LiPaBr5 (C2/c) | r²SCAN+rVV10 | Vzz(Li): -0.041 ×10²¹ V/m² | Li quadrupolar asymmetry parameter ηQ: 0.24 | Li NQCC (absolute value): 0.040 MHz | highest-frequency Li NQR line: 0.020 MHz
Ir3V2Nb (P4/mmm) | r2SCAN | Bader volume averaged over Nb sites: 12.9 Å^3 | Bader volume averaged over V sites: 8.9 Å^3 | Bader volume averaged over Ir sites: 18.6 Å^3